First-principles data

At the DD-RSH-CAM level, W on In's site in InAl3P4 in P-43m (an ordered alloy) shows a distance from the W atom to its nearest neighbour, P (charge +2) of 2.35 Å, a displacement of the W atom from the lattice site (charge +2) of 0.02 Å, a distance from the W atom to its nearest neighbour, P (charge +1) of 2.37 Å, a displacement of the W atom from the lattice site (charge +1) of 0.02 Å, a distance from the W atom to its nearest neighbour, P (charge 0) of 2.40 Å and a displacement of the W atom from the lattice site (charge 0) of 0.07 Å.